Q: What does PBEsol (partly with r²SCAN force constants) + T-matrix and Boltzmann transport give for I at a substitutional site (IC) in C [Fd-3m] (q = +1, n_def = 1 × 10²⁰ cm⁻³, no scattering by free carriers) (remark: the same calculation in r2SCAN missed its lab check on dopants that give free carriers; from a small supercell, whose images affect the defect strongly; the force constants are rough)?
A: The average defect scattering rate of 4 THz phonons from mass contrast alone is 8.3 ns⁻¹, the average defect scattering rate of 6 THz phonons from mass contrast alone is 200 ns⁻¹, the average defect scattering rate of 8 THz phonons from mass contrast alone is 700 ns⁻¹, the average defect scattering rate of 12 THz phonons from mass contrast alone is 92 ns⁻¹, the average defect scattering rate of 16 THz phonons from mass contrast alone is 58 ns⁻¹ and the average defect scattering rate of 24 THz phonons from mass contrast alone is 80 ns⁻¹.

Q: What does r²SCAN + T-matrix and Boltzmann transport give for Cr on Ga's site in β-Ga2O3 [C2/m] (octahedral Ga site, neutral, 3 unpaired electrons, 1e20 defects/cm³) (remark: this method missed its lab check; leaves out scattering by the defect's spin or reorientation)?
A: The average defect scattering rate of 1.5 THz phonons from mass contrast alone is 0.027 ns⁻¹, the average defect scattering rate of 2 THz phonons from mass contrast alone is 0.098 ns⁻¹, the average defect scattering rate of 3 THz phonons from mass contrast alone is 0.47 ns⁻¹, the average defect scattering rate of 4 THz phonons from mass contrast alone is 3.6 ns⁻¹ and the average defect scattering rate of 6 THz phonons from mass contrast alone is 7.8 ns⁻¹.

Task: estimate the r²SCAN + T-matrix and Boltzmann transport result for Mg substituting for C (MgC) in 4H-CSi (4H, C k site, charge state +2, 2 unpaired electrons, off-site Mg, free-carrier scattering neglected, defect concentration 1×10²⁰ cm⁻³) (remark: this method missed its lab check on dopants that give free carriers; leaves out scattering by the defect's spin or reorientation).
Answer: average defect scattering rate of 2 THz phonons from mass contrast alone 0.014 ns⁻¹, average defect scattering rate of 3 THz phonons from mass contrast alone 0.073 ns⁻¹, average defect scattering rate of 4 THz phonons from mass contrast alone 0.25 ns⁻¹, average defect scattering rate of 6 THz phonons from mass contrast alone 1.7 ns⁻¹, average defect scattering rate of 8 THz phonons from mass contrast alone 8.7 ns⁻¹ and average defect scattering rate of 12 THz phonons from mass contrast alone 8.1 ns⁻¹

Q: What does r²SCAN + T-matrix and Boltzmann transport give for Li on Mg's site in MgO [Fm-3m] (charge -1, no free-carrier scattering, 1e20 defects/cm³) (remark: this method missed its lab check on dopants that give free carriers)?
A: The average defect scattering rate of 2 THz phonons from mass contrast alone is 0.043 ns⁻¹, the average defect scattering rate of 3 THz phonons from mass contrast alone is 0.21 ns⁻¹, the average defect scattering rate of 4 THz phonons from mass contrast alone is 0.66 ns⁻¹, the average defect scattering rate of 6 THz phonons from mass contrast alone is 3.1 ns⁻¹, the average defect scattering rate of 8 THz phonons from mass contrast alone is 11 ns⁻¹ and the average defect scattering rate of 12 THz phonons from mass contrast alone is 18 ns⁻¹.

Task: estimate the PBEsol (partly with r²SCAN force constants) + T-matrix and Boltzmann transport result for P substituting for As (PAs) in AsGa (charge q = 0, n_def = 1×10²⁰ cm⁻³) (remark: the same calculation in r2SCAN missed its lab check).
Answer: average defect scattering rate of 0.5 THz phonons from mass contrast alone 0.0052 ns⁻¹, average defect scattering rate of 1 THz phonons from mass contrast alone 0.095 ns⁻¹, average defect scattering rate of 1.5 THz phonons from mass contrast alone 0.67 ns⁻¹, average defect scattering rate of 2 THz phonons from mass contrast alone 3.8 ns⁻¹, average defect scattering rate of 3 THz phonons from mass contrast alone 13 ns⁻¹ and average defect scattering rate of 4 THz phonons from mass contrast alone 3.6 ns⁻¹

Task: estimate the HSE06 (partly with r²SCAN force constants) + T-matrix and Boltzmann transport result for Fe on Al's site in alpha-Al2O3 [R-3c] (charge +2, 3 unpaired electrons, no free-carrier scattering, 1e20 defects/cm³) (remark: the same calculation in r2SCAN missed its lab check on dopants that give free carriers; leaves out scattering by the defect's spin or reorientation).
Answer: average defect scattering rate of 2 THz phonons from mass contrast alone 0.093 ns⁻¹, average defect scattering rate of 3 THz phonons from mass contrast alone 0.58 ns⁻¹, average defect scattering rate of 4 THz phonons from mass contrast alone 2.5 ns⁻¹, average defect scattering rate of 6 THz phonons from mass contrast alone 43 ns⁻¹, average defect scattering rate of 8 THz phonons from mass contrast alone 71 ns⁻¹ and average defect scattering rate of 12 THz phonons from mass contrast alone 32 ns⁻¹

Task: estimate the HSE06 (partly with r²SCAN force constants) + T-matrix and Boltzmann transport result for F at a substitutional site (FSi) in Si (charge state +1, off-center F, free-carrier scattering neglected, defect concentration 1×10²⁰ cm⁻³) (remark: the same calculation in r2SCAN missed its lab check on dopants that give free carriers; from a small supercell, whose images affect the defect strongly; rough, as an atom is too loosely held to be harmonic; rough, as it relaxed to another structure than r2SCAN's; that move may be an artifact of one k-point; rough, as its distortion may be an artifact of one k-point).
Answer: average defect scattering rate of 1 THz phonons from mass contrast alone 0.0027 ns⁻¹, average defect scattering rate of 1.5 THz phonons from mass contrast alone 0.014 ns⁻¹, average defect scattering rate of 2 THz phonons from mass contrast alone 0.048 ns⁻¹, average defect scattering rate of 3 THz phonons from mass contrast alone 0.34 ns⁻¹, average defect scattering rate of 4 THz phonons from mass contrast alone 2.2 ns⁻¹ and average defect scattering rate of 6 THz phonons from mass contrast alone 6.7 ns⁻¹

Task: estimate the r²SCAN + T-matrix and Boltzmann transport result for B substituting for Ga (BGa) in GaInO4Zn [R3m] (ordered supercell, defect charge +2, B displaced from the lattice site after relaxation, defect density 1e20 cm^-3, excluding scattering by free carriers) (remark: this method missed its lab check on dopants that give free carriers; the real, disordered material conducts heat much less well).
Answer: average defect scattering rate of 0.5 THz phonons from mass contrast alone 0.0040 ns⁻¹, average defect scattering rate of 1 THz phonons from mass contrast alone 0.059 ns⁻¹, average defect scattering rate of 1.5 THz phonons from mass contrast alone 0.29 ns⁻¹, average defect scattering rate of 2 THz phonons from mass contrast alone 0.81 ns⁻¹, average defect scattering rate of 3 THz phonons from mass contrast alone 1.4 ns⁻¹ and average defect scattering rate of 4 THz phonons from mass contrast alone 4.0 ns⁻¹

Task: estimate the PBEsol (partly with r²SCAN force constants) + T-matrix and Boltzmann transport result for Sn substituting for As (SnAs) in AlAs (q = -1, n_def = 1 × 10²⁰ cm⁻³, no scattering by free carriers) (remark: the same calculation in r2SCAN missed its lab check on dopants that give free carriers).
Answer: average defect scattering rate of 0.5 THz phonons from mass contrast alone 0.0070 ns⁻¹, average defect scattering rate of 1 THz phonons from mass contrast alone 0.14 ns⁻¹, average defect scattering rate of 1.5 THz phonons from mass contrast alone 1.2 ns⁻¹, average defect scattering rate of 2 THz phonons from mass contrast alone 11 ns⁻¹, average defect scattering rate of 3 THz phonons from mass contrast alone 15 ns⁻¹ and average defect scattering rate of 4 THz phonons from mass contrast alone 13 ns⁻¹